Simulation summary

Crystal  Symmetry  Functional  Remark  E_form [eV/atom]
BiSb3Nb4O16  P1  r2SCAN+D3(BJ)  doubtful: it includes the strain energy of another functional's geometry  -2.3
La2Pd2GeAs  P-6m2  r2SCAN+D3(BJ)-ATM+SOC  -  -1.2
ordered SrRu2Si1.5Ge0.5  No. 38  DFT (r2SCAN)  -  -0.7
CuZn2Ga  No. 123  WC  -  0.0
D019 Ti3In  P63/mmc  rSCAN  -  -0.2
W8Al3C  P422  rSCAN  doubtful: it includes the strain energy of another functional's geometry  0.3
W2OF8  C2/m  r2SCAN+rVV10  -  -2.7
Ti3Te  No. 221  r2SCAN+rVV10  doubtful: it includes the strain energy of another functional's geometry  -0.4
Ni2GaSi  No. 123  DFT (LDA)  doubtful: it includes the strain energy of another functional's geometry  -0.5
TiRhZn  No. 15  PET-OMat-S (machine-learned potential)  -  -0.5
ordered GaAs0.25Sb0.75  No. 160  MACE-MPA-0 (machine-learned potential)  -  -0.2
MgHfRuAu  No. 216  DFT (LDA)  -  -0.4
InB3N3As  No. 156  DFT-PBEsol  -  -0.1
K2PbBiSb  Ima2  hybrid DFT (HSE06)  -  -0.3
potassium hexahydridosilicate  No. 164  rMS-RPBEl  -  -0.1
ordered Mg0.5Zn0.5IrGa  No. 164  DFT (LDA)  -  -0.3
Cd4Zn4S7Se  P3m1  r2SCAN+SOC  -  -0.9
Sc3Pd2Ga  No. 123  DFT-PBEsol  -  -0.8
AlPS2Se2  C2  r2SCAN+D3(BJ)  -  -0.6
HfSnO4  No. 65  hybrid DFT (HSE06)  doubtful: it includes the strain energy of another functional's geometry  -2.7
Ti2As3S  No. 99  revTPSS  -  -0.8
Zn4Hg2Se2TeS3  No. 5  DFT-PBEsol  -  -0.5
BaMg2AsBi  No. 156  DFT (r2SCAN)  -  -0.9
Ag2LiAsTe4  No. 82  optB88-vdW  doubtful: it includes the strain energy of another functional's geometry  -0.1